Simulation summary

At the HSE06-D3(BJ)//r2SCAN+rVV10 level, the reaction Al(py)* + pyridine(g) → Al(py)2* (py = pyridine) at a top Al atom (originally bonded to 2 O and 2 F) on a-Al2O3 with 7.2 F/nm² (1.11 nm² cell) (remark: not checked against measurements; a state may be metastable; crowded by its periodic images; one patch of a glass that a learned potential made; the surface is metastable, as it has a lower form) shows a reaction energy for uptake of the ligand of -0.74 eV.
According to ωB97M-V//r2SCAN+rVV10, the reaction Hf* + F* + Ga(NMe2)3(g) → Hf(NMe2)* + GaF(NMe2)2(g) at a top Hf atom (originally bonded to 5 F and 1 O) on a-HfO2 with 6.7 F/nm² (1.19 nm² cell) (remark: not checked against measurements; one patch of a glass that a learned potential made; the surface is metastable, as it has a lower form) has a reaction energy for uptake of the ligand of 0.02 eV.
At the r2SCAN+rVV10 level, the reaction Al* + F* + SiBr4(g) → AlBr* + SiFBr3(g) at a top Al atom (originally bonded to 5 F) on amorphous AlF3 (1.39 nm² cell) (remark: not checked against measurements; one site of one small amorphous model) shows a reaction energy for uptake of the ligand of -0.18 eV.
At the rev-vdW-DF2//r2SCAN+rVV10 level, the reaction Hf(hfac)2* + F* + Hhfac(g) → Hf(hfac)3* + HF(g) at the added Hf atom (originally bonded to 6 F) on HfF4(100) with an extra HfF4 formula unit (1.52 nm² cell) (remark: not checked against measurements; a state may be metastable; crowded by its periodic images) shows a reaction energy for uptake of the ligand of 0.62 eV.